non-crystalline PbO-Bi$_{2}$O$_{3}$-TeO$_{2}$ (molar ratio 58.8:17.6:23.5) by r²SCAN+rVV10 (remark: a learned potential made the glass; this method failed its lab check; its conductivities tend to be low) → Allen-Feldman thermal conductivity at room temperature 0.341 W/(m K), 300 K thermal diffusivity 0.189 mm²/s
non-crystalline Al$_{2}$O$_{3}$-MgO-HfO$_{2}$ (molar ratio 53.8:36.9:9.2) by r²SCAN+rVV10 (remark: a learned potential made the glass; this method failed its lab check; its conductivities tend to be low) → Allen-Feldman thermal conductivity at room temperature 1.38 W/(m K), 300 K thermal diffusivity 0.548 mm²/s
non-crystalline As$_{20}$Sb$_{40}$Te$_{40}$ by r²SCAN+rVV10 (remark: a learned potential made the glass; this method failed its lab check; its conductivities tend to be low) → Allen-Feldman thermal conductivity at room temperature 0.162 W/(m K), 300 K thermal diffusivity 0.131 mm²/s
amorphous Zn55In37Sn8 oxide by r²SCAN+rVV10 (remark: a learned potential made the glass; this method failed its lab check; its conductivities tend to be low) → Allen-Feldman thermal conductivity at room temperature 0.774 W/(m K), 300 K thermal diffusivity 0.299 mm²/s
amorphous Al70Si30 oxynitride with 32% N by r²SCAN+rVV10 (remark: a learned potential made the glass; this method failed its lab check; its conductivities tend to be low) → Allen-Feldman thermal conductivity at room temperature 1.42 W/(m K), 300 K thermal diffusivity 0.609 mm²/s
non-crystalline MgO-doped ZnO (24 mol% MgO) by r²SCAN+rVV10 (remark: a learned potential made the glass; this method failed its lab check; its conductivities tend to be low) → Allen-Feldman thermal conductivity at room temperature 0.796 W/(m K), 300 K thermal diffusivity 0.294 mm²/s
non-crystalline Al$_{2}$O$_{3}$-La$_{2}$O$_{3}$-ZrO$_{2}$ (molar ratio 48.6:34.9:16.5) by r²SCAN+rVV10 (remark: a learned potential made the glass; this method failed its lab check; its conductivities tend to be low) → Allen-Feldman thermal conductivity at room temperature 0.834 W/(m K), 300 K thermal diffusivity 0.375 mm²/s
non-crystalline Te$_{40}$Ge$_{34}$Se$_{26}$ by r²SCAN+rVV10 (remark: a learned potential made the glass; this method failed its lab check; its conductivities tend to be low) → Allen-Feldman thermal conductivity at room temperature 0.135 W/(m K), 300 K thermal diffusivity 0.110 mm²/s
amorphous Si81Ba19 oxynitride with 77% N by r²SCAN+rVV10 (remark: a learned potential made the glass; this method failed its lab check; its conductivities tend to be low) → Allen-Feldman thermal conductivity at room temperature 0.813 W/(m K), 300 K thermal diffusivity 0.438 mm²/s
non-crystalline TiO$_{2}$-ZnO-Nb$_{2}$O$_{5}$ (molar ratio 51.9:37.6:10.5) by r²SCAN+rVV10 (remark: a learned potential made the glass; this method failed its lab check; its conductivities tend to be low) → Allen-Feldman thermal conductivity at room temperature 1.00 W/(m K), 300 K thermal diffusivity 0.383 mm²/s
non-crystalline Ta$_{2}$O$_{5}$-Y$_{2}$O$_{3}$-TiO$_{2}$ (molar ratio 61:29.5:9.5) by r²SCAN+rVV10 (remark: a learned potential made the glass; this method failed its lab check; its conductivities tend to be low) → Allen-Feldman thermal conductivity at room temperature 0.720 W/(m K), 300 K thermal diffusivity 0.318 mm²/s
non-crystalline Ge$_{38}$Se$_{34}$As$_{28}$ by r²SCAN+rVV10 (remark: a learned potential made the glass; this method failed its lab check; its conductivities tend to be low) → Allen-Feldman thermal conductivity at room temperature 0.202 W/(m K), 300 K thermal diffusivity 0.134 mm²/s